{"compound": "amorphous HfO₂ surface with an OH density of 6.7 nm⁻²", "system": "reaction O-H* + HfCl4 → O-HfCl3* + HCl at a full inhibitor layer of butylphosphonic acid (bound by BuPO3H2 + OH* → PC4H10O3* + H2O; 3.3 per nm²), less one molecule per cell,, simulation cell cross-section 1.19 nm²", "method": "ωB97M-V//r2SCAN+rVV10", "remark": "not checked against measurements; an unconfirmed saddle; one patch of a glass that a learned potential made", "TS energy relative to separated reactants [eV]": -1.88, "reaction barrier from the adsorbed state [eV]": 0.20, "inhibitor-induced shift in transition-state energy (inhibited minus uninhibited surface, each at its best site) [eV]": -0.28}
{"compound": "amorphous SiO₂ surface with an OH density of 4.1 nm⁻²", "system": "reaction O-H* + Ru(EtCp)(dmpd) → O-Ru(EtCp)* + Hdmpd (Ru(EtCp)(dmpd) = (2,4-dimethylpentadienyl)(ethylcyclopentadienyl)ruthenium) at a full inhibitor layer of trimethoxy(propyl)silane (bound by Si(nPr)(OMe)3 + H* → SiC5H13O2* + CH4O; 2.8 per nm²), less one molecule per cell,, simulation cell cross-section 1.45 nm²", "method": "HSE06-D3(BJ)//r2SCAN+rVV10", "remark": "not checked against measurements; one patch of a glass that a learned potential made; the slab has a lower form", "TS energy relative to separated reactants [eV]": 0.31, "reaction barrier from the adsorbed state [eV]": 1.23, "inhibitor-induced shift in transition-state energy (inhibited minus uninhibited surface, each at its best site) [eV]": 0.87, "reaction energy with the products still adsorbed, referenced to the separated reactants [eV]": 0.24, "overall energy change of reaction from isolated reactants to isolated products [eV]": 1.43}